Computed values

DFT-r2SCAN predicts that Se on O's site in bixbyite In2O3 in Ia-3 (charge +2, atom: Se with 1 O at 1.84 Å and 3 In at 2.45 to 2.69 Å, part of the defect) has a net Bader charge on Se in the ground state of -0.06 e.

DFT-r2SCAN predicts that Se on P's site at the antiphase boundary on (110) in indium phosphide (InP) in F-43m (after a lateral shift from the ideal structure, charge state +1) has a Bader charge of Se at the site nearest the fault plane of -0.64 e, a nearest-neighbour distance of Se at the site closest to the fault plane of 2.334 Å, a Bader charge on Se in the bulk-like region far from the fault of -0.88 e and a shortest interatomic distance to Se at a site far from the fault of 2.727 Å.

DFT-r2SCAN gives Cl on Se's site next to interstitial H in 2H-WSe2 in P63/mmc (2H polytype, at the measured lattice, charge 0, atom: Se with 3 W at 2.50 to 2.54 Å, 3.8 Å from the defect) a net Bader charge on Se in the ground state of -0.56 e and a Se Bader charge variation ΔQ with respect to the perfect lattice of -0.02 e.

DFT-r2SCAN predicts that Se on Te's site at the intrinsic stacking fault on (111) in cadmium telluride (CdTe) in F-43m (defect charge of 0) has a Bader charge of Se at the site nearest the fault plane of -0.82 e, a nearest-neighbour distance of Se at the site closest to the fault plane of 2.697 Å, a Bader charge on Se in the bulk-like region far from the fault of -0.82 e, a shortest interatomic distance to Se at a site far from the fault of 2.696 Å and a defect relaxation volume away from the fault, in the bulk-like region of -13.9 Å^3.